W-Co-Al compound WCo₃Al₂ in P4/mmm / HSE06 / energy of formation -0.15 eV per atom
Ba₃MoO₆ (barium molybdenum oxide) in C2/m / LDA (remark: doubtful: it includes the strain energy of another functional's geometry) / energy of formation -2.90 eV per atom
Sn₂TiS₂Se₄ in C2/m / HSE06+D3(BJ) (remark: doubtful: it includes the strain energy of another functional's geometry) / energy of formation -0.71 eV per atom
Li5PS in P4/mmm / BEEF-vdW / energy of formation -0.98 eV per atom
Sc-Pd-Pt-Zn compound Sc₄PdPt₃Zn₂ in Cm / r2SCAN / energy of formation -1.03 eV per atom
Zr-Ti-Pd-Zn compound ZrTi₂Pd₃Zn₆ in Imm2 / vdW-DF-cx (remark: doubtful: it includes the strain energy of another functional's geometry) / energy of formation -0.43 eV per atom
Cd₂KCsSPo₂ in Cm / HSE06 / energy of formation -0.85 eV per atom
GaBa₂O₃Br in P4/nmm / MACE-MPA-0+D3(BJ) (machine-learned potential) / energy of formation -2.55 eV per atom